DFT results

## WMoGe2Si2 in Cm
DFT (PBEsol) results
unit-cell edge length a: 8.006 Å
cell length b: 4.601 Å
cell length c: 9.201 Å
theoretical density: 9.430 g/cm^3
mean NN distance: 2.614 Å
β (conventional cell): 90.01 °

## Ge2Si3 in C2/m, +1.2% biaxial strain in the (001) plane
DFT (PBEsol) results
unit-cell edge length a: 20.57 Å
cell length b: 3.961 Å
cell length c: 5.483 Å
theoretical density: 3.547 g/cm^3
mean NN distance: 2.389 Å
minimum first-shell distance around Si: 2.361 Å

## BaSrHf2O6 in P4/mmm, 6 GPa
r2SCAN meta-GGA results
unit-cell edge length a: 4.091 Å
cell length c: 8.182 Å
theoretical density: 8.220 g/cm^3
mean NN distance: 2.206 Å
minimum first-shell distance around Hf: 2.020 Å
longest Hf–neighbour distance in the first coordination sphere: 2.071 Å

## Y2GeMoS8 in I-4m2, biaxially strained by -3% in the (001) plane
DFT (PBEsol) results
unit-cell edge length a: 8.636 Å
cell length c: 7.480 Å
theoretical density: 3.588 g/cm^3
mean NN distance: 2.275 Å
minimum first-shell distance around Mo: 2.163 Å
longest Mo–neighbour distance in the first coordination sphere: 2.163 Å

## Ni2InSb in P21
DFT (PBEsol) results
unit-cell edge length a: 4.928 Å
cell length b: 5.095 Å
cell length c: 5.232 Å
theoretical density: 9.108 g/cm^3
mean NN distance: 2.530 Å
β (conventional cell): 100.7 °

## tantalum disulfide, ultrathin sheet
DFT (PBEsol) results
unit-cell edge length a: 3.327 Å
mean NN distance: 2.457 Å
thickness between the outermost atoms: 3.066 Å
minimum first-shell distance around S: 2.457 Å
longest S–neighbour distance in the first coordination sphere: 2.457 Å

## Fe2Co3Ni3 in P-4m2, biaxially strained by +1.5% in the (001) plane
DFT (PBEsol) results
unit-cell edge length a: 3.556 Å
cell length c: 6.761 Å
theoretical density: 9.023 g/cm^3
mean NN distance: 2.446 Å
minimum first-shell distance around Ni: 2.447 Å
longest Ni–neighbour distance in the first coordination sphere: 2.515 Å

## Pb2SnNb3O9 in P-3m1, biaxially strained by -0.8% in the (0001) plane
r2SCAN meta-GGA results
unit-cell edge length a: 5.702 Å
cell length c: 7.084 Å
theoretical density: 7.958 g/cm^3
mean NN distance: 2.190 Å
minimum first-shell distance around Sn: 2.851 Å
longest Sn–neighbour distance in the first coordination sphere: 2.878 Å

## Ga2PAs in P3m1, biaxially strained by +1.5% in the (0001) plane
DFT (PBEsol) results
unit-cell edge length a: 3.967 Å
cell length c: 6.412 Å
theoretical density: 4.662 g/cm^3
mean NN distance: 2.396 Å
minimum first-shell distance around As: 2.441 Å
longest As–neighbour distance in the first coordination sphere: 2.459 Å

## AuSbAsBr in R3m
PBE+D3(BJ) results
unit-cell edge length a: 3.870 Å
cell length c: 27.06 Å
theoretical density: 6.721 g/cm^3
mean NN distance: 2.548 Å

## Ga7AlP3As5 in Cm, -3% [001] uniaxial strain
DFT (PBE) results
unit-cell edge length a: 26.29 Å
cell length b: 4.039 Å
cell length c: 6.713 Å
theoretical density: 4.589 g/cm^3
mean NN distance: 2.405 Å
minimum first-shell distance around As: 2.428 Å

## Ba2TiSnO6 in P4/mmm
DFT (PBE) results
unit-cell edge length a: 5.788 Å
cell length c: 4.115 Å
theoretical density: 6.471 g/cm^3
mean NN distance: 2.191 Å

## Zr3TiGaAl3 in Pm
DFT (PBE) results
unit-cell edge length a: 6.002 Å
cell length b: 3.003 Å
cell length c: 8.198 Å
theoretical density: 5.307 g/cm^3
mean NN distance: 2.897 Å
β (conventional cell): 90.02 °

## Sn3Ge2SiN8 in C2/m, -1% uniaxial strain along [001]
DFT (PBEsol) results
unit-cell edge length a: 10.45 Å
cell length b: 6.033 Å
cell length c: 6.033 Å
theoretical density: 6.788 g/cm^3
mean NN distance: 1.982 Å
minimum first-shell distance around N: 1.929 Å

## HfNb2CN2 in P3m1, biaxially strained by +1% in the (11-20) plane
r2SCAN meta-GGA results
unit-cell edge length a: 3.185 Å
cell length c: 7.821 Å
theoretical density: 9.861 g/cm^3
mean NN distance: 2.226 Å
minimum first-shell distance around N: 2.201 Å
longest N–neighbour distance in the first coordination sphere: 2.284 Å

## InAl2As3 in C222
DFT (PBEsol) results
unit-cell edge length a: 5.811 Å
cell length b: 17.42 Å
cell length c: 5.809 Å
theoretical density: 4.446 g/cm^3
mean NN distance: 2.491 Å
minimum first-shell distance around Al: 2.464 Å